formula & symmetry & system & functional & remark & result & experiment \\
\hline
chalcopyrite CdGeAs2 & I-42d & (110) surface, 16.8 Å film & r²SCAN & - & γ_surf 0.6 J/m² & - \\
(10-10) wurtzite GaAs surface & P63mc, no. 186 & 10.5 Å thick & LDA & - & EA 4.2 eV & GaAs (F-43m): electron affinity 4.05 eV (revised for more recent band gap values) \\
Si2GeN4 & P21/m, no. 11 & carbon substituting for nitrogen (site 4 of 4), 1 in every 16 substituted & MACE-MPA-0 (machine-learned potential) & - & substitutional energy 2.7 eV & - \\
In3Ga2P3SbAs & Pm & - & PET-MAD-S 1.6 (machine-learned potential) & - & mean atomic volume 26 Å^3/atom & - \\
Ta2O5 & Pbam, no. 55 & tungsten substituting for tantalum, 1 in every 8 substituted & GGA-PBEsol & - & substitutional energy 3.4 eV & - \\
ordered GaTe0.5Se0.5 & - & neutral selenium-on-tellurium antisite in a sheet, 36-atom supercell & LDA & doubtful & EA 4.6 eV & - \\
SnO & Pmn21, no. 31 & nanosheet, N = 3 layers & rVV10 & - & ionization potential (IP) 5.2 eV & SnO (P4/nmm): ionisation energy 4.65 eV (film, p-type, measured in air, photoelectron spectroscopy in air) \\
Zr2CSe & R-3m, no. 166 & neutral vacant carbon site, 28-atom supercell & GGA-PBEsol & - & average outward displacement of the defect's nearest neighbors 0.061 Å; largest atomic shift in the host crystal 0.061 Å & - \\
ordered Sn0.25Ge0.5Si1.25C & Pm, no. 6 & - & r²SCAN & - & mean atomic volume 14 Å^3/atom & - \\
Zr2CuSe4 & I41/amd, no. 141 & neutral vacant copper site, 28-atom host supercell, chemical potentials taken from the elemental phases & GGA-PBE & doubtful: it includes the strain energy of another functional's geometry & energy of formation -1.0 eV & - \\
(10-10) CoAl2 surface & P-3m1, no. 164 & 4.8 Å thick & GGA-PBE & - & average nearest-neighbor distance ⟨dNN⟩ 2.474 Å; slab thickness d between the centres of the outermost atoms 3.595 Å; minimum interatomic distance 2.329 Å & - \\
(1 0 0) Mg3H2Cl4 surface & I4/mmm, no. 139 & 7.3 Å thick & PBE+D3 & doubtful: it includes the strain energy of another functional's geometry & γ_surf 0.3 J/m² & - \\
MgSn2ZnO4 & P4/mmm & - & GGA-PBEsol & - & formation enthalpy -1.3 eV/atom & - \\
MgO & P42/mnm & (100) surface, 5.6 Å film & AM05 & doubtful: it includes the strain energy of another functional's geometry & γ_surf 0.8 J/m² & MgO (Fm-3m): surface energy 1.15 J/m² (single crystal, (100) face, 298 K, in air, cleavage) \\
(1 0 0) Cu2Sb-type Fe2As surface & - & 3.7 Å thick & GGA-PBE & - & average nearest-neighbor distance ⟨dNN⟩ 2.405 Å; slab thickness d between the centres of the outermost atoms 2.733 Å; minimum interatomic distance 2.350 Å & - \\
(0 1 0) PtPdMg2 surface & C2/m, no. 12 & 4.5 Å thick & r²SCAN & doubtful: it includes the strain energy of another functional's geometry & γ_surf 1.3 J/m² & - \\